Simulation summary

HSE06 (partly with r²SCAN force constants) + T-matrix and Boltzmann transport gives Cu on Si's site in 3C-SiC (F-43m) (charge -1, 2 unpaired electrons, no free-carrier scattering) (remark: the same calculation in r2SCAN missed its lab check on dopants that give free carriers; the defect's scattering is probably a little low; leaves out scattering by the defect's spin or reorientation; may not be converged in the phonon mesh; rough, as its electronic state depends on the k-points) a defect density threshold for 10% suppression of κ$_{ph}$ at T = 300 K of 9.8e+17 per cm³ and a defect density threshold for 50% suppression of κ$_{ph}$ at T = 300 K of 2.2e+19 per cm³.
ωB97M-V/SMD//B3LYP-D4 predicts that the second transition state in the aqueous cleavage of the Y-O bond of Y(OH)F(H2O)-OY(OH)2(H2O) (a cluster model of Y2O3) by HCl (3 further explicit waters, etchant at 1 mol/L, its parts already together, a path on which the metal first binds the new group; at this point: Y-O breaks) has a Wiberg bond order between the central Y and the leaving O of 0.10.
HSE06 ΔSCF on r²SCAN+rVV10 geometries predicts that a C atom (in C5HF6O2; bonded to H and 2 C) of reacted hexafluoroacetylacetone (enol) (split into C5HF6O2 (on Mg) and H (on O)) on clean (100)-oriented MgO surface (coverage 0.71 × 10¹⁴ cm⁻²) (remark: its lab check passed, but had no case like this; other products may be lower; less sure, as electrons probably drifted into a level that the hole pulls down) has a BE(C 1s) relative to E$_{vac}$ of the surface prior to adsorption (single-line experimental calibration) of 289.50 eV.
r²SCAN predicts that substitutional C on the O site in ferroelectric orthorhombic HfO$_2$ (4-fold Hf-coordinated O site, mean distance 2.18 Å, total magnetic moment 0 μB for q = +6 and 1 μB for q = +5, metastable configuration for q = +6) (remark: it has rearranged away from the named sites; one charge is never the lowest (negative U); an unsure charge correction; a lower structure may be missing; such values missed their lab check) has a full width at half maximum of the emission band at 0 K for electron capture at charge +6 of 0.50 eV.
r²SCAN gives a Ga atom (bonded to 4 O; 3.00 Å from the defect) at an O vacancy (charge +2; the missing O was bonded to 3 Ga; nearest metals Ga at 1.9 Å, Ga at 2.2 Å, Ga at 2.3 Å, Ga at 3.0 Å and Ga at 3.5 Å) in non-crystalline Ga-Zn oxide of metal composition Ga:Zn = 5:1 (remark: not checked against measurements; a learned potential made the glass; without the cell's charged background, about 0.2 eV higher per unit of positive charge; with the core hole its sign may differ) an initial-state contribution to the Ga 1s binding energy shift from the average over Ga atoms in the defect-free film of 0.23 eV and an initial-state Ga 1s core-level binding energy shift relative to the same atom in the defect-free structure of 0.18 eV.
HSE06 on r²SCAN geometries predicts that a Ga atom (neighbours O at 1.79, 1.83, 1.86 and 2.03 Å; nearest metal Ga at 3.07 Å; 2.4 Å from the defect) at interstitial H (charge +1; as a hydroxyl; nearest metals Ga at 2.4 Å, Ga at 2.4 Å, Ga at 2.6 Å, Ga at 2.7 Å and Ga at 3.4 Å) in amorphous Ga2O3 (remark: such values missed their lab check; a learned potential made the glass) has a C_Q(⁷¹Ga) of 33.3 MHz and a quadrupole asymmetry parameter η of 0.13.
RPBE gives Os (P63/mmc) (in tension along [10-10], other stresses relaxed) a tensile Cauchy stress σ at a strain of 1% of 5.98 GPa, a tensile Cauchy stress σ at a strain of 2.5% of 14.1 GPa, a tensile Cauchy stress σ at a strain of 5% of 25.5 GPa, a tensile Cauchy stress σ at a strain of 7.5% of 34.4 GPa, a tensile Cauchy stress σ at a strain of 10% of 41.0 GPa and a tensile Cauchy stress σ at a strain of 12.5% of 45.3 GPa.
rev-vdW-DF2 predicts that an ordered monolayer of the thiol C2H6S (R-SH → RS* + ½ H2, R = ethyl) on bare Pt(111) (remark: not checked against measurements; a small difference, which magnifies errors) has a reaction energy ΔE$_r$ per molecule inserted into the monolayer (from 3.75 to 4.28 molecules/nm², negative if downhill) of -1.4 eV and a reaction energy ΔE$_r$ per molecule inserted into the monolayer (from 4.28 to 5.00 molecules/nm², negative if downhill) of -1.3 eV.